Calculated properties

Q: What does r²SCAN give for ScGeNbO6 (P42nm)?
A: The energy above the convex hull is 64 meV atom⁻¹, the cohesive energy of the solid is 6.27 eV/atom and the volumetric mass density is 5.15 g/cm³.

Q: What does r²SCAN give for Ru2NdBa3O9 (P63/m)?
A: The principal EFG component V_zz at the Ru site is -9.85 ×10²¹ V/m², the asymmetry parameter of the electric field gradient at Ru is 0.07, the Ru quadrupolar coupling magnitude is 110 MHz and the max. NQR freq. (Ru) is 32.8 MHz.

Q: What does r²SCAN give for InAu2La3 (P4/mmm)?
A: The optical absorption per unit volume of a small spherical particle in water between 400 and 700 nm is 25 μm²/μm³ and the optical absorption per unit volume of a small spherical particle in water between 700 and 1350 nm is 5.6 μm²/μm³.

Q: What does r²SCAN give for the Mössbauer signal from 119Sn nuclei in NiSnB2O6 (R-3)?
A: The Sn isomer shift relative to CaSnO3 or SnO2 is 0.04 mm/s, the electric quadrupole splitting at the tin nucleus is 0.22 mm/s, the principal EFG component V_zz at the Sn site is -2.69 ×10²¹ V/m² and the asymmetry parameter of the electric field gradient at Sn is 0.00.